DFT results

## Bi3O3S (space group R-3)
r2SCAN+rVV10 results
K0: 39 GPa

## La2HfO5 (space group Pnma, orthorhombic)
DFT (r2SCAN) results
K0: 123 GPa

## Y2Ru2Si (space group C2/c, monoclinic)
DFT (r2SCAN) results
K0: 121 GPa

## NiIn8Ga7Sb16 (space group Fmm2, orthorhombic)
r2SCAN+rVV10 results
K0: 50 GPa